Task: estimate the PBEsol result for In migration by the vacancy mechanism in θ-TaN in P-6m2 (path: the lowest for long-range travel within one plane, on Ta's site, paired with a vacancy of Ta) (remark: a rival form or path lies close; not checked against measurements).
Answer: lowest principal component of the activation elastic dipole tensor, transition state minus the orientation average of the ground state (positive if the crystal expands) -4.2 eV, intermediate principal value of the saddle-point elastic dipole tensor relative to the orientation-averaged ground state (positive = expansive) 1.4 eV and highest principal value of the activation elastic dipole tensor (saddle point minus orientation-averaged ground state, positive for expansion) 13.4 eV

Q: What does PBEsol give for the C–vacancy pair moving on the O sublattice in α-beryllium monoxide (path: the lowest for long-range travel within one plane, charge 0) (remark: a rival form or path lies close; not checked against measurements)?
A: The lowest principal component of the activation elastic dipole tensor, transition state minus the orientation average of the ground state (positive if the crystal expands) is -5.4 eV, the intermediate principal value of the saddle-point elastic dipole tensor relative to the orientation-averaged ground state (positive = expansive) is 8.3 eV and the highest principal value of the activation elastic dipole tensor (saddle point minus orientation-averaged ground state, positive for expansion) is 13.0 eV.

Task: estimate the PBEsol result for the Mo–vacancy pair moving on the Al sublattice in Al (aluminium) (path: the lowest for long-range travel) (remark: this method missed its lab check).
Answer: lowest principal component of the activation elastic dipole tensor, transition state minus the orientation average of the ground state (positive if the crystal expands) -3.6 eV, intermediate principal value of the saddle-point elastic dipole tensor relative to the orientation-averaged ground state (positive = expansive) 1.0 eV and highest principal value of the activation elastic dipole tensor (saddle point minus orientation-averaged ground state, positive for expansion) 7.0 eV

Task: estimate the PBEsol result for H migration by the interstitial mechanism in wurtzite ZnO in P63mc (path: the lowest for long-range travel, charge +1) (remark: a rival form or path lies close; not checked against measurements).
Answer: lowest principal component of the activation elastic dipole tensor, transition state minus the orientation average of the ground state (positive if the crystal expands) -9.7 eV, intermediate principal value of the saddle-point elastic dipole tensor relative to the orientation-averaged ground state (positive = expansive) -2.9 eV and highest principal value of the activation elastic dipole tensor (saddle point minus orientation-averaged ground state, positive for expansion) -0.9 eV

Task: estimate the r2SCAN result for diffusion of interstitial Co in corundum (aluminum(III) oxide) (path: the lowest for long-range travel within one plane, charge +1) (remark: the supercell may bias an open shell's anisotropy; not checked against measurements).
Answer: lowest principal component of the activation elastic dipole tensor, transition state minus the orientation average of the ground state (positive if the crystal expands) 2.3 eV, intermediate principal value of the saddle-point elastic dipole tensor relative to the orientation-averaged ground state (positive = expansive) 8.5 eV and highest principal value of the activation elastic dipole tensor (saddle point minus orientation-averaged ground state, positive for expansion) 16.8 eV

Q: What does HSE06 give for diffusion of interstitial K in hexagonal lanthanum sesquioxide in No. 164 (path: the lowest for long-range travel within one plane, charge +1) (remark: not checked against measurements)?
A: The lowest principal component of the activation elastic dipole tensor, transition state minus the orientation average of the ground state (positive if the crystal expands) is -1.5 eV, the intermediate principal value of the saddle-point elastic dipole tensor relative to the orientation-averaged ground state (positive = expansive) is 5.1 eV and the highest principal value of the activation elastic dipole tensor (saddle point minus orientation-averaged ground state, positive for expansion) is 25.0 eV.

Q: What does PBEsol give for the Zn–vacancy pair moving on the Co sublattice in alpha-cobalt metal (path: the lowest for long-range travel within one plane) (remark: a rival form or path lies close; the same calculation in RPBE missed its lab check)?
A: The lowest principal component of the activation elastic dipole tensor, transition state minus the orientation average of the ground state (positive if the crystal expands) is -1.6 eV, the intermediate principal value of the saddle-point elastic dipole tensor relative to the orientation-averaged ground state (positive = expansive) is -0.7 eV and the highest principal value of the activation elastic dipole tensor (saddle point minus orientation-averaged ground state, positive for expansion) is 8.5 eV.

Q: What does r2SCAN give for diffusion of interstitial P in AlAs (aluminium arsenide) (path: the lowest for long-range travel, charge -1) (remark: not checked against measurements)?
A: The lowest principal component of the activation elastic dipole tensor, transition state minus the orientation average of the ground state (positive if the crystal expands) is -7.2 eV, the intermediate principal value of the saddle-point elastic dipole tensor relative to the orientation-averaged ground state (positive = expansive) is -2.3 eV and the highest principal value of the activation elastic dipole tensor (saddle point minus orientation-averaged ground state, positive for expansion) is 9.9 eV.

Task: estimate the PBEsol result for diffusion of interstitial As in CaF2 (calcium difluoride) in No. 225 (path: the lowest for long-range travel within one plane, charge -1) (remark: a rival form or path lies close; not checked against measurements).
Answer: lowest principal component of the activation elastic dipole tensor, transition state minus the orientation average of the ground state (positive if the crystal expands) -6.8 eV, intermediate principal value of the saddle-point elastic dipole tensor relative to the orientation-averaged ground state (positive = expansive) -0.8 eV and highest principal value of the activation elastic dipole tensor (saddle point minus orientation-averaged ground state, positive for expansion) 6.8 eV

Task: estimate the PBEsol result for diffusion of interstitial Cl in GaN (gallium mononitride) (path: the lowest for long-range travel, charge +1) (remark: a rival form or path lies close; not checked against measurements).
Answer: lowest principal component of the activation elastic dipole tensor, transition state minus the orientation average of the ground state (positive if the crystal expands) -10.7 eV, intermediate principal value of the saddle-point elastic dipole tensor relative to the orientation-averaged ground state (positive = expansive) 1.6 eV and highest principal value of the activation elastic dipole tensor (saddle point minus orientation-averaged ground state, positive for expansion) 14.8 eV

Q: What does r2SCAN give for diffusion of interstitial In in cuprite red copper oxide (path: the lowest for long-range travel, charge +1) (remark: a rival form or path lies close; not checked against measurements)?
A: The lowest principal component of the activation elastic dipole tensor, transition state minus the orientation average of the ground state (positive if the crystal expands) is -10.3 eV, the intermediate principal value of the saddle-point elastic dipole tensor relative to the orientation-averaged ground state (positive = expansive) is -9.6 eV and the highest principal value of the activation elastic dipole tensor (saddle point minus orientation-averaged ground state, positive for expansion) is -2.7 eV.

Q: What does PBEsol give for Sb migration by the vacancy mechanism in diamond cubic Si in Fd-3m (path: the lowest for long-range travel, on Si's site, paired with a vacancy of Si, charge -1) (remark: a rival form or path lies close; the same calculation in r2SCAN missed its lab check)?
A: The lowest principal component of the activation elastic dipole tensor, transition state minus the orientation average of the ground state (positive if the crystal expands) is -11.5 eV, the intermediate principal value of the saddle-point elastic dipole tensor relative to the orientation-averaged ground state (positive = expansive) is 0.0 eV and the highest principal value of the activation elastic dipole tensor (saddle point minus orientation-averaged ground state, positive for expansion) is 0.2 eV.